PtCu$_2$ (Immm) was studied in MACE-MPA-0 (machine-learned potential), where its formation energy equals -0.13 eV per atom.